Calculated properties

Crystal	Space group	System	Theory	Remark	Result
gas-phase reaction Al(CH3)3 + cyclo[OSiH2OSiH2] → Al(OSiH2OSiH2CH3)(CH3)2	-	second reactant: a molecular model of a siloxane ring of two Si; surface modeled: silica	ωB97X-D3(BJ)	the new group bends back onto the metal, which a surface may not allow	d(Al–C) of the broken bond in the product 3.88 angstrom; Mayer's bond order for the ruptured aluminum-carbon bond in the reaction product 0.00; length of the new aluminum–oxygen bond in the reaction product 1.73 angstrom; MBO of the newly formed Al–O bond in the product 1.00; length of the new silicon–carbon bond in the reaction product 1.85 angstrom; MBO of the newly formed Si–C bond in the product 1.15
bare W(110)	-	full inhibitor layer of butylsilane (bound by SiH3(nBu) → SiC4H11* + ½ H2), 1.48 nm² cell, 4.7 molecules per nm²	rev-vdW-DF2//r2SCAN+rVV10	r2SCAN+rVV10 missed its lab check on layers' densities and losses; a denser layer of further products may form	mean reaction energy, ΔE_rxn, per molecule -2.62 eV; ΔE_rxn for re-adsorbing the most weakly bound molecule -2.53 eV
dissociation of adsorbed SiCl into adsorbed Cl and Si on the Co/Si-terminated CoSi(100) surface	-	-	optB88-vdW//rev-vdW-DF2	the same calculation in rev-vdW-DF2 missed its lab check	intrinsic activation energy of the surface step, from the adsorbed reactant 0.09 eV
bare Si(100), with buckled dimers (p(2×2))	-	surface Si atom (bonded to 3 Si, and to Cl of the adsorbate; 0.3 Å below the adsorbate-free surface's top heavy atom; one of 2 alike) beside reacted Cl2 (split into 2 × Cl (on Si)), coverage 0.85 per nm²	HSE06 ΔSCF on r2SCAN+rVV10 geometries	other products may be lower	Si 2p3/2 binding energy (referenced to the vacuum level of the adsorbate-free surface, calibrated to one measured line) 105.09 eV; Si 2p3/2 core-level shift with respect to the substrate line 0.79 eV
CaF₂ (calcium fluoride)	Fm-3m, #225	cleavage along the (111) plane, fluorite structure	r2SCAN meta-GGA	this method missed its lab check; leaves out plastic flow and lattice trapping	mode I critical stress intensity factor from the Griffith criterion, minimized over crack-front directions 0.345 MPa m^0.5; Griffith K_Ic for the toughest crack-front direction 0.347 MPa m^0.5
C	Fd-3m	interstitial Zn, charge +2, no free-carrier scattering	HSE06 (partly with r2SCAN force constants) + T-matrix and Boltzmann transport	the same calculation in r2SCAN missed its lab check on dopants that give free carriers; may not be converged in the phonon mesh; rough, as it's largely extrapolated to long waves; from a small supercell, whose images affect the defect strongly	k_L (300 K, defect conc. 1e21 cm⁻³) 90.4 W/m-K
first intermediate in the aqueous oxidation of the Ge-Si bond of Ge(OSiH3)(SiH3)2-SiH3 (a cluster model of SiGe under its native oxide) by H2O2	-	3 further explicit waters, etchant at 1 mol/L, multistep oxidation; at this point: with the bond whole	ωB97M-V/SMD//B3LYP-D4	-	Wiberg bond order (WBO) of the germanium–silicon bond to the leaving group 0.44; intrinsic atomic orbital (IAO) charge on the Ge center 0.07 e; IAO charge on the leaving Si 0.83 e
a-HfO₂ (6.7 OH/nm²)	-	H2O adsorbed on a full inhibitor layer of trichloro(propyl)silane (bound by Si(nPr)Cl3 + H* → SiC3H7Cl2* + HCl; 2.5 per nm²), 1.19 nm² surface unit cell	HSE06-D3(BJ)//r2SCAN+rVV10	r2SCAN+rVV10 missed its lab check on layers' densities and losses; one patch of a glass that a learned potential made	adsorption energy for molecular (undissociated) adsorption, negative if favourable -0.70 eV